Calculated properties

Task: estimate the r²SCAN result for Si on Ir's site in IrSi (space group Pnma) (remark: the perfect crystal would probably distort at 0 K; the crystal distorts easily, so it may depend on the cell).
Answer: relaxation volume (96-site supercell) 3.5 Å³ and Bader charge of the antisite Si atom 0.63 e

Task: estimate the GGA-PBEsol result for La-doped wurtzite GaN with La on 41.7% of cation sites (stress-free, one quasi-random Ga28La20N48 cell) (remark: not checked against measurements).
Answer: longitudinal sound speed along c at open circuit 5.36 km/s

Q: What does HSE06 on r²SCAN geometries give for an O atom (bonded to 1 In, 2 Ga and 1 Zn; 2.84 Å from the defect) at an O vacancy holding one H (charge +1; as H on metal; the missing O was bonded to 2 In and 1 Ga; nearest metals Ga at 1.9 Å, In at 2.1 Å, In at 2.5 Å, Ga at 3.5 Å and In at 3.5 Å) in amorphous InGaZnO4 cooled from the melt at 270 K/ps (remark: such values missed their lab check; a learned potential made the glass; the sign means little, as η is near 1)?
A: The quadrupole coupling C_Q of ¹⁷O is -0.90 MHz.

Task: estimate the DD-r²SCAN result for interstitial H next to interstitial H in ZrSiO4 (space group I41/amd) (in its lowest form at each charge) (remark: the pair may not be bound; not checked against measurements).
Answer: transition level above valence band (0/-2) 6.42 eV, pressure coefficient of the transition level's height above the valence band (0/-2) 9 meV/GPa and pressure coefficient of the transition level's depth below the conduction band (0/-2) 17 meV/GPa

Q: What does harmonic transition-state theory on rev-vdW-DF2 give for the reaction cyclo[CCCH2CCCHCHCH]* → CH2CCCHCHCHCC* on Al/Ir-terminated IrAl(110) (remark: this method missed its lab check on barriers; the barrier may be too low, as DFT didn't follow the whole path)?
A: The log10 of the forward rate constant in s⁻¹ (200 °C) is 2.5, the log10 of the forward rate constant in s⁻¹ (300 °C) is 4.4, the log10 of the forward rate constant in s⁻¹ (400 °C) is 5.8 and the log10 of the backward rate constant in s⁻¹ (300 °C) is 4.8.

Q: What does r²SCAN+rVV10 give for tetragonal (P4mm) BaTiO3(001) sandwiched between short-circuited Pt(001) electrodes (21 cation planes thick, ending in BaO, fcc Pt strained to fit the film, abrupt single-domain model, at the interface that the polarization points away from) (remark: not checked against measurements)?
A: The areal density of contacts from the film's O to the electrode's Pt is 6.4 per nm², the shortest length of contacts from the film's O to the electrode's Pt is 2.09 Å, the mean length of contacts from the film's O to the electrode's Pt is 2.09 Å, the areal density of contacts from the film's Ba to the electrode's Pt is 31.8 per nm², the shortest length of contacts from the film's Ba to the electrode's Pt is 2.89 Å and the mean length of contacts from the film's Ba to the electrode's Pt is 3.55 Å.

Q: What does ωB97X-D3(BJ) give for the gas-phase reaction SiCl(CH3)3 + SiH3OSiOSiH3 → Si(CH3)3(SiCl(OSiH3)2) (second reactant: a molecular model of a twofold Si, which is a silylene; surface modeled: silica)?
A: The reaction entropy at 298 K and 1 bar is -157.5 J/(mol K) and the zero-point contribution to the reaction enthalpy is 5.4 kJ/mol.

Task: estimate the HSE06 ΔSCF on r²SCAN+rVV10 geometries result for a C atom (in C3H9Si; bonded to 3 H and Si; one of 3 alike) of the adsorbed product of the step Si-H* + SiMe3(NMe2) → Si-SiMe3* + HNMe2 on Si(111), with one H on each top Si atom (coverage 0.87 per nm²) (remark: its lab check passed, but had no case like this; the product may have lower forms).
Answer: core-level C 1s binding energy (from the vacuum level of the adsorbate-free surface, calibrated to one measured line) 288.73 eV